Zn4Cr3P8O28Se (P1) | r²SCAN+U | E_form: -2.19 eV/atom
La8Zn7C8Sb (Cm) | PBEsol | E_form: -0.29 eV/atom
Cu16Fe8RhSi7Se32 (C2) | r2SCAN | E_form: -0.35 eV/atom
ordered Cd0.8Zn0.2Se (I-4) | HSE06 | E_form: -0.78 eV/atom